When the Nb_Fe defect (next to 4 Al and 4 Fe) in D03-ordered Fe3Al (substitution level 1/24) is calculated with HISS, the density of states within about 0.4 eV of the Fermi level is 0.222 states/eV per atom, the spin polarisation near the Fermi level is -10.49 %, the net spin moment of the cell is 59.84 μB and the largest spin moment on one atom is 3.159 μB.
When a (001) thin film of TiZnBi (~14 Å slab cut parallel to the {001} planes of the tetragonal parent structure) is calculated with HSE06 hybrid DFT, the density of states within about 0.2 eV of the Fermi level is 0.436 states/eV per atom.
When the neutral V_Te defect (site 3 of 3) in Cd5HgSe3Te3 (P3m1, no. 156) (36-atom host supercell, chemical potentials taken from the elemental phases) is calculated with WC (remark: doubtful: it includes the strain energy of another functional's geometry), the formation energy is 2.93 eV.
When Ta3Mn3Co3AlGa2 (Imm2, no. 44) is calculated with r²SCAN+rVV10 (remark: doubtful: the gap is so narrow that the bands may be inverted), the hole mass (harmonic mean over directions) is 0.486 m_e.
When Ta substituting for Lu in scheelite-type LuVO4 (I41/a) (1 in 4) is calculated with DD-r²SCANH, the calculated gap between filled and empty levels is 1.664 eV, the net spin moment of the cell is 2 μB and the largest spin moment on one atom is 0.968 μB.
When YCu2Zn3 (P6/mmm, no. 191) is calculated with r2SCAN meta-GGA, the lattice constant a is 5.113 Å and the lattice constant c is 4.142 Å.
We ran HSE06 hybrid DFT on the O_F defect (next to 1 Sn) in Rb2PbSnF6 (R3, no. 146) (substitution level 1/24) (remark: doubtful: a missing or small moment may come from starting with too little spin, or none) and found that its calculated widest gap near the Fermi level is 2.058 eV and its calculated gap between filled and empty levels is 0.000 eV.
We ran r²SCAN+rVV10 on the neutral S_Mn defect in BaLaMn2S5 (P4/mmm, no. 123) (36-atom host supercell, chemical potentials taken from the elemental phases) (remark: not the ground state; doubtful) and found that its formation energy is 2.93 eV.
When the (010) face of TaNiP (Pnma, no. 62) (5.3 Å thick film) is calculated with r2SCAN meta-GGA, the surface energy is 2.35 J/m2.
We ran MS-PBEl on a (001) film of NiCuTe (about 12 Å thick (on the ordered crystal's own axes)) and found that its work function is 4.10 eV.
When NaLiNb2Te4 (C2/m, no. 12) is calculated with r2SCAN meta-GGA, the lattice constant a is 6.593 Å, the lattice constant b is 3.807 Å, the lattice constant c is 15.39 Å, the density is 6.242 g/cm³, the mean distance to the nearest neighbour is 2.872 Å and the mean distance from Nb to its 6 nearest neighbours is 2.819 Å.
We ran PBEsol+DMFT on MnCr3Co4Ge4 (C2/m, no. 12) and found that its largest lasting moment of a d shell in the paramagnet is 3.194 μB and its largest instantaneous moment of a d shell is 3.423 μB.
When Ta2Mo4RuIr (Pmmm, no. 47) is calculated with HSE06 hybrid DFT, the volume is 15.6 Å³/atom.
When a (010) thin film of Sr2ScSbO6 (thickness ~11 Å, S replacing the outermost O atoms) is calculated with HISS+SOC, the ionization potential is 7.49 eV.
We ran DFT (PBEsol) on In substituting for Hg in HgGa2Se3Te (P1) (1 in 5) and found that its calculated widest gap near the Fermi level is 0.725 eV and its calculated gap between filled and empty levels is 0.000 eV.
We ran HSE12 on 1T-NbS2 (P-3m1, no. 164) and found that its density of states within about 0.4 eV of the Fermi level is 0.403 states/eV per atom.
When Cd6ZnHgS6Te2 (P1) is calculated with SevenNet-l3i5 (machine-learned potential), the transverse speed of sound in a polycrystal is 1.641 km/s and the elastic Debye temperature is 181.7 K.
When the (10-10) face of LuCuIn (P-62m, no. 189) (18.9 Å thick film) is calculated with DFT (PBEsol), the surface energy is 1.58 J/m2.
When the neutral In_Bi defect in Ti5InBi2 (C2/c, no. 15) (32-atom simulation cell) is calculated with DFT-LDA, the density of states within about 0.4 eV of the Fermi level is 1.109 states/eV per atom.
When Ti2MoPd (Fm-3m, no. 225) is calculated with MS0, the density of states within about 0.4 eV of the Fermi level is 0.512 states/eV per atom.
When Sn2ZnO3 (Pmn2_1, no. 31) is calculated with mBJ, the onset of strong absorption (10 per μm) is 2.372 eV, the reflectance at 589 nm is 20.88 %, the refractive index at 589 nm is 2.682, the extinction coefficient at 589 nm is 0.043, the refractive index at 193 nm is 1.636 and the extinction coefficient at 193 nm is 0.771.
We ran r²SCAN+rVV10 on an atomically thin sheet of InAlS3 (Cmc2_1, no. 36) (2-layer slab) and found that its cleavage energy is 0.28 J/m2.
We ran WC on the (11-20) face of B3P2As (P3m1, no. 156) (6.5 Å thick film) (remark: doubtful: it includes the strain energy of another functional's geometry) and found that its surface energy is 1.95 J/m2.
When Hf3ZrO8 (I-42m, no. 121) is calculated with LAK, the energy of mixing from HfO2 and ZrO2 in the P42/nmc structure is 0.838 meV/atom.
When an atomically thin sheet of Hf3ZrTiSe10 (Cm, no. 8) (1L) is calculated with DFT-LDA, the ionization potential is 5.58 eV.
We ran PBEsol+DMFT on the (111) face of Ni6Zn2C (Fm-3m, no. 225) (12.5 Å thick film) and found that its largest lasting moment of a d shell in the paramagnet is 0.088 μB, its largest instantaneous moment of a d shell is 1.006 μB and its mass enhancement of the quasiparticles is 1.341.
When the Bi_Se defect in Ba2Ag2SeTeF2 (P4mm, no. 99) (substitution level 1/4) is calculated with HSE06 hybrid DFT, the calculated widest gap near the Fermi level is 1.517 eV, the calculated gap between filled and empty levels is 0.000 eV and the largest spin moment on one atom is 0.245 μB.
We ran HSE06 hybrid DFT on BaY2NiO5 (Immm, no. 71) (remark: not the ground state) and found that its formation energy is -2.98 eV/atom.
We ran mTASK on Ni3Al (P6_3/mmc, no. 194) and found that its magnetic moment is 0.28 μB/atom. Experiment gives Ni3Al (L12, Pm-3m) a saturation moment per atom of 0.0575 μB.
When the (11-20) face of FrK2H3 (P-3m1, no. 164) (8.3 Å thick film) is calculated with HSE03 (remark: doubtful: it includes the strain energy of another functional's geometry), the surface energy is 0.22 J/m2.
When the Pt_Ni defect (next to 7 Ni and 5 Ti) in Ti2Ni3 (Cmcm, no. 63) (8.33% Pt doping) is calculated with r2SCAN meta-GGA, the density of states within about 0.4 eV of the Fermi level is 0.714 states/eV per atom.
When theta-TaN (P-6m2) is calculated with r2SCAN meta-GGA, the calculated band gap is 0.00 eV. When TaN (ε, hexagonal, P-62m) is measured, the band gap is 0 eV (a metal, no gap).